## CsGeBr₂Cl(010) slab (space group Cm), 4.0 Å film
PBE+D3(BJ) results
theoretical minimum vertical band gap: 3.095 eV